Calculated properties

r²SCAN predicts that Co4NiIr4 in I4/mmm has a per-atom electron population of the occupied Co(3d) states of 7.7, a Co 3d-band center vs. E_F (occupied states) of -2.78 eV, a per-atom electron population of the occupied Ni(3d) states of 8.8, a Ni 3d-band center vs. E_F (occupied states) of -2.06 eV, a per-atom electron population of the occupied Ir(5d) states of 7.9 and an Ir 5d-band center vs. E_F (occupied states) of -3.95 eV.

r²SCAN predicts that intermetallic Fe₄ZnAl₅ in #47 has a per-atom electron population of the occupied Fe(3d) states of 6.9, a Fe 3d-band center vs. E_F (occupied states) of -2.38 eV, a per-atom electron population of the occupied Zn(3d) states of 9.9, a Zn 3d-band center vs. E_F (occupied states) of -8.28 eV, a per-atom electron population of the occupied Al(3p) states of 2.5 and an Al 3p-band center vs. E_F (occupied states) of -4.27 eV.

r2SCAN+U gives Co2O3F in Cmcm a per-atom electron population of the occupied Co(3d) states of 7.0, a Co 3d-band center vs. E_F (occupied states) of -3.51 eV, a per-atom electron population of the occupied O(2p) states of 4.9, an O 2p-band center vs. E_F (occupied states) of -3.54 eV, a per-atom electron population of the occupied F(2p) states of 5.6 and a F 2p-band center vs. E_F (occupied states) of -4.86 eV.

r2SCAN+rVV10 gives C2H6N4S in P-1 a per-atom electron population of the occupied C(2p) states of 2.0, an occupied C 2p band centre relative to the VBM of -4.85 eV, a per-atom electron population of the occupied H(1s) states of 0.5, an occupied H 1s band centre relative to the VBM of -7.96 eV, a per-atom electron population of the occupied N(2p) states of 4.0 and an occupied N 2p band centre relative to the VBM of -4.90 eV.

r²SCAN gives lanthanum scandium silicide (La₂ScSi₂) in #127 a per-atom electron population of the occupied La(5d) states of 2.3, a La 5d-band center vs. E_F (occupied states) of -1.90 eV, a per-atom electron population of the occupied La(4f) states of 0.1, a La 4f-band center vs. E_F (occupied states) of -1.45 eV, a per-atom electron population of the occupied Sc(3d) states of 1.6 and a Sc 3d-band center vs. E_F (occupied states) of -1.31 eV.

r²SCAN gives intermetallic Hf₂RuIn in #123 a per-atom electron population of the occupied In(5p) states of 2.4 and an In 5p-band center vs. E_F (occupied states) of -3.08 eV.

r2SCAN+rVV10 gives potassium thallium strontium bromide (KTl₂SrBr₅) in #36 a per-atom electron population of the occupied K(3p) states of 6.0, an occupied K 3p band centre relative to the VBM of -12.37 eV, a per-atom electron population of the occupied Tl(6s) states of 2.0, an occupied Tl 6s band centre relative to the VBM of -3.55 eV, a per-atom electron population of the occupied Tl(6p) states of 0.8 and a per-atom electron population of the occupied Br(4p) states of 5.6.

r²SCAN gives barium gallium nitride (BaGaN) in #8 a per-atom electron population of the occupied N(2p) states of 3.6 and a N 2p-band center vs. E_F (occupied states) of -5.59 eV.

r²SCAN predicts that cobalt germanide (Co₂Ge₃) in #15 has a per-atom electron population of the occupied Co(3d) states of 8.0, a Co 3d-band center vs. E_F (occupied states) of -2.14 eV, a per-atom electron population of the occupied Ge(4s) states of 1.5, a Ge 4s-band center vs. E_F (occupied states) of -8.80 eV, a per-atom electron population of the occupied Ge(4p) states of 2.6 and a Ge 4p-band center vs. E_F (occupied states) of -3.85 eV.

r²SCAN gives iron copper germanide (FeCuGe₄) in #140 a per-atom electron population of the occupied Ge(4p) states of 2.7 and a Ge 4p-band center vs. E_F (occupied states) of -4.23 eV.

r2SCAN+U predicts that cesium cerium molybdenum oxide (CsCeMo₂O₈) in #164 has a per-atom electron population of the occupied Mo(4d) states of 3.4, an occupied Mo 4d band centre relative to the VBM of -6.21 eV, a per-atom electron population of the occupied O(2p) states of 4.8 and an occupied O 2p band centre relative to the VBM of -4.57 eV.

r²SCAN predicts that intermetallic Sr₂PdCu₃Ga₄ in #115 has a per-atom electron population of the occupied Ga(4p) states of 2.5 and a Ga 4p-band center vs. E_F (occupied states) of -2.44 eV.